bare monoclinic HfO2(001), surface O atom (bonded to 2 Hf, and to Si of the adsorbate; level with the adsorbate-free surface's top heavy atom) beside reacted Si2H6 (split into H5Si2 (on Hf and O) and H (on Hf)), coverage 0.95 per nm² | r²SCAN+rVV10 (remark: the surface is metastable, as it has a lower form; other products may be lower) | shortest bond length O-Hf 2.09 Å | longest bond length O-Hf 2.29 Å | bond length O-Si (to the adsorbate) 1.65 Å